Calculated properties

Calculations on vacancy-mediated copper diffusion in RuSi (space group Pm-3m) (substitutional on the Ru site, paired with V_Ru) with optB86b-vdW on r2SCAN geometries (remark: not checked against measurements) yield a solute–vacancy binding energy (positive = attractive) of 0.08 eV. Calculations on polar orthorhombic (Pca2_1) Hf0.5Zr0.5O2, La on 6.25% of cation sites, Ce on 3.12% of cation sites, compensating O vacancies on 1.56% of O sites (cell relaxed to zero stress, single Zr15Hf14La2CeO63 SQS, all units switched together via the tetragonal structure) with HSE06 on r2SCAN+rVV10 geometries (remark: the tetragonal structure is distorted) yield a theoretical bandgap (at the transition state) of 4.05 eV.